DFT results

## Ti3Mo2Pd (space group P4/mmm)
DFT-PBEsol results
electron-phonon resistivity at 300 K: 35 uOhm cm

## monoclinic C4NbTaTi2 (space group P2/m)
DFT-PBEsol results
electron-phonon resistivity at 300 K: 15 uOhm cm

## orthorhombic B4TaV (space group Immm)
DFT-PBEsol results
electron-phonon resistivity at 300 K: 13 uOhm cm

## tetragonal Au2MgZn (space group P4/mmm)
DFT-PBEsol results
electron-phonon resistivity at 300 K: 7 uOhm cm

## trigonal Mg2Pd3Sb (space group P-3m1)
DFT-r2SCAN results
electron-phonon resistivity at 300 K: 17 uOhm cm

## hexagonal B6Ti2V (space group P6/mmm)
DFT-PBEsol results
electron-phonon resistivity at 300 K: 6 uOhm cm

## Hf2Ti2N3 (space group I4/mmm)
DFT-r2SCAN results
electron-phonon resistivity at 300 K: 42 uOhm cm

## rhombohedral AgCa2Zn3 (space group R-3m)
DFT-r2SCAN results
electron-phonon resistivity at 300 K: 15 uOhm cm

## Hf4InAl (space group P-6m2), on the lattice of Sc4InAl
DFT-PBEsol results
electron-phonon resistivity at 300 K: 66 uOhm cm

## ScZrN (space group P3m1)
DFT-PBEsol results
electron-phonon resistivity at 300 K: 38 uOhm cm

## orthorhombic BaP4Pt2 (space group Immm)
DFT-r2SCAN results
electron-phonon resistivity at 300 K: 19 uOhm cm

## CaNi2Ga (space group R-3m)
DFT-r2SCAN results
electron-phonon resistivity at 300 K: 13 uOhm cm

## tetragonal NbSnTi2 (space group P4/mmm)
DFT-PBEsol results
electron-phonon resistivity at 300 K: 27 uOhm cm

## orthorhombic PdSbSe (space group Pmn21)
DFT-PBEsol results
electron-phonon resistivity at 300 K: 29 uOhm cm

## rhombohedral Al3MoY2 (space group R-3m)
DFT-r2SCAN results
electron-phonon resistivity at 300 K: 61 uOhm cm

## trigonal Mo2N4TaW (space group P-3m1), at 3 GPa
DFT-PBEsol results
electron-phonon resistivity at 300 K: 14 uOhm cm